Simulation summary

compound, system, method, remark, result
β-phase Si3N4(0001) at coverages of 6.0 NH2 nm⁻² and 6.0 NH nm⁻², "reaction N-SiH2(NEt2)* + N → N-SiH2(NEtCHMe)* + NH (hydrogen abstraction by a radical; following N-H* + SiH2(NEt2)2 → N-SiH2(NEt2)* + HNEt2; the grafted Si is bonded to one NH of the surface), periodic cell with a 1.50 nm² cross section", RPBE//r²SCAN+rVV10, not checked against measurements, "reaction energy from separated reactants to separated products 0.10 eV; reaction energy ΔEr before product desorption, referenced to the separated reactants 0.03 eV; energy required to desorb the gaseous product 0.06 eV"
process SO2F(g) + e⁻ → SO2(g) + F⁺(g) + 2e⁻, -, PBE0-D3(BJ)//ωB97X-D3(BJ), not checked against measurements, thermochemical reaction threshold ΔE(0 K) 19.42 eV